DFT results

intermetallic W$_{3}$Ta$_{7}$ (No. 12); PET-MAD-S 1.6 (machine-learned potential); G$_{VRH}$ 46.15 GPa; VRH-averaged elastic modulus E 126.5 GPa; ν$_{VRH}$ 0.370; aggregate compressional wave velocity V$_{P}$ 3.586 km s⁻¹; transverse acoustic velocity v$_{T}$ in polycrystalline form 1.627 km s⁻¹; θ$_{D}$ from the mean sound velocity 211.1 K
Hf$_{2}$Zr$_{2}$CN$_{3}$ (No. 156), at 3 GPa; LDA; DOS near E$_{F}$ (about ±0.2 eV) 0.260 states/eV per atom
ordered CdSe$_{0.5}$Te$_{0.5}$ (No. 156), +2% biaxial strain in the (11-20) plane; bond-order (force field); mean atomic volume 31.3 A^3/atom
intermetallic TaIr$_{2}$Al$_{5}$ (No. 139); PET-OMat-S (machine-learned potential); G$_{VRH}$ 85.35 GPa; VRH-averaged elastic modulus E 216.4 GPa; c$_{11}$ 257.1 GPa; c$_{12}$ 120.6 GPa; c$_{13}$ 109.0 GPa; c$_{33}$ 214.2 GPa
ZrV3Rh12 (Im-3m); r2SCAN; heat of formation -0.49 eV/atom
rubidium cobalt fluoride Rb$_{2}$CoF$_{4}$ (No. 139), spins alternating (001) planes; r2SCAN (remark: doubtful: it includes the strain energy of another functional's geometry); total energy with respect to the ferromagnetically initialised solution -0.49 meV per Co atom
SrZrSe$_{3}$ (strontium zirconium selenide) (No. 62), +1% uniaxial strain along [001]; PBEsol (remark: doubtful: the gap is so narrow that the bands may be inverted); directionally averaged hole effective mass (harmonic mean) 0.564 m₀
GaAl$_{3}$BP$_{5}$ (No. 160); HSE06; theoretical minimum direct band gap 1.853 eV
calcium gold arsenide CaAu$_{4}$As$_{2}$ (No. 166); HSE06 (remark: doubtful: it includes the strain energy of another functional's geometry); heat of formation -0.31 eV/atom
TiSnTaS6 (P3m1), +1% uniaxial strain along [11-20], other dimensions held; r2SCAN+D3(BJ); DOS near E$_{F}$ (about ±0.2 eV) 0.311 states/eV per atom; ΔE vs. the undeformed cell 1.005 meV per atom; stress along the uniaxial loading direction (positive for tension) 1.525 GPa
ordered Sr$_{0.5}$Ca$_{0.5}$O (No. 166), -1% biaxial strain in the (0001) plane; HSE06; electron band mass 0.52 m₀
tantalum niobium chromium nitride Ta$_{2}$Nb$_{2}$CrN$_{5}$ (No. 187); PBEsol; DOS near E$_{F}$ (about ±0.2 eV) 0.297 states/eV per atom; near-E$_{F}$ spin polarization 30.67 %; maximum local spin moment 0.351 Bohr magnetons
SnSi3As4S4 (P1); PET-OMat-S+D3(BJ) (machine-learned potential); mean atomic volume 23.8 A^3/atom
NbIr2Co (P4/mmm); RPA@r2SCAN; ΔE (vs. Cmcm phase) 28.80 meV per atom
intermetallic W$_{2}$IrPt (No. 47); r2SCAN; unit cell dimension a 2.741 Å; lattice parameter b 4.028 Å; c 5.485 Å; calculated density 20.70 g/cm^3; average nearest-neighbor distance ⟨d$_{NN}$⟩ 2.699 Å
Sc$_{6}$TeO$_{12}$ (No. 148), at 8 GPa; PBE0; absorption edge at α = 10 μm⁻¹ 7.219 eV; optical reflectance for 589 nm light 10.41 %; RI at 589 nm 1.953; k at 589 nm 0.000; RI at 193 nm 2.384; k at 193 nm 0.008